{"compound": "the first transition state in the aqueous oxidation of the Si-Si bond of Si(SiH3)F2-SiH3 (a cluster model of silicon) by H2O2 with F⁻", "system": "3 further explicit waters, etchant at 1 mol/L, its parts already together, multistep oxidation; at this point: Si-O forms and 2 H transfers", "method": "B3LYP-D4/C-PCM", "silicon–silicon separation along the bond to the leaving group [Å]": 2.360, "imaginary frequency magnitude [cm-1]": 494, "length of the partially formed Si-O bond [Å]": 1.952, "angle between the forming bond and the leaving-group bond [deg]": 87}
{"compound": "interstitial H2O (molecular or as 2 OH) in a-In-Ga-Zn-O with In:Ga:Zn = 4:1:1", "system": "charge 0, as two hydroxyls, with O bonded to In at 2.29 Å, In at 2.30 Å, In at 2.36 Å, and O bonded to In at 2.16 Å, In at 2.26 Å, In at 2.29 Å", "method": "r2SCAN meta-GGA", "remark": "a learned potential made the glass", "largest harmonic vibrational wavenumber with only the defect atoms free to move [cm-1]": 3265, "mean QTAIM charge of those O atoms [e]": -1.30}
{"compound": "bare (0001) face of ruthenium", "system": "reaction Ru(tmm)(CO)3 → Ru(tmm)(CO)3* (between the inhibitors; Ru(tmm)(CO)3 = tricarbonyl(trimethylenemethane)ruthenium) at a full inhibitor layer of pivalic acid (bound by tBuCOOH → C5H9O2* + ½ H2; 3.8 per nm²), less one molecule per cell,, 1.57 nm² surface unit cell", "method": "rev-vdW-DF2//r2SCAN+rVV10", "remark": "not checked against measurements; the inhibitors move aside, over an unknown barrier", "ΔEr for forming the adsorbed products from the non-interacting reactants [eV]": -1.90}
{"compound": "fluorinated α-Al2O3(0001) with 15.3 F/nm²", "system": "reaction Al* + 3 F* + 3 HI(g) → Al vacancy + AlI3(g) + 3 HF(g) at a top Al atom (originally bonded to 3 O and 3 F), surface unit cell of 1.37 nm²", "method": "ωB97M-V//r2SCAN+rVV10", "remark": "r2SCAN+rVV10 missed its lab check on which materials etch", "overall reaction energy, normalized per atom removed [eV]": 5.64}